1. amorphous InGaZnO4 quenched at 270 K/ps, O atom (bonded to 1 In and 2 Ga; 3.91 Å from the defect) at an O vacancy holding one H (charge +1; as H on metal; the missing O was bonded to 2 In and 1 Ga; nearest metals Ga at 1.9 Å, In at 2.1 Å, In at 2.5 Å, Ga at 3.5 Å and In at 3.5 Å): r2SCAN (remark: such values missed their lab check; a learned potential made the glass) ¹⁷O NMR quadrupolar coupling parameter C_Q 4.29 MHz, electric-field-gradient (EFG) asymmetry η 0.50